DFT results

DFT (LDA) predicts that the TiMo2Ga2(100) surface (P4/mbm, No. 127) (6.7 Å film) has a density of states within about 0.2 eV of the Fermi level of 0.898 states/eV per atom. HSEsol gives the Hf2NbCN2(110) surface (I4mm, No. 107) (11.2 Å film) a density of states within about 0.2 eV of the Fermi level of 0.239 states/eV per atom. hybrid DFT (HSE06) gives the Co2N(100) surface (Pnnm, No. 58) (6.3 Å film) a density of states within about 0.2 eV of the Fermi level of 0.285 states/eV per atom. DFT (LDA) gives AuInSb (P3m1) a density of states within about 0.2 eV of the Fermi level of 0.534 states/eV per atom and a mean Fermi velocity of 9.864 10⁵ m/s. optB88-vdW gives a (110) film of HfPtNiIn (about 9 Å thick) a density of states within about 0.2 eV of the Fermi level of 0.661 states/eV per atom. r²SCAN+SOC gives the TiTa2Nb2(100) surface (C2/m, No. 12) (13.4 Å film) a density of states within about 0.2 eV of the Fermi level of 1.265 states/eV per atom. DFT (PBEsol) predicts that a (110) film of CaZnIn4 (about 13 Å thick (on the ordered crystal's own axes), with Li for the outermost Ca) has a density of states within about 0.2 eV of the Fermi level of 0.384 states/eV per atom. r²SCAN+SOC gives the (110) surface of NbRu2RhAl2 (P4mm) (8.6 Å film) a density of states within about 0.2 eV of the Fermi level of 0.547 states/eV per atom.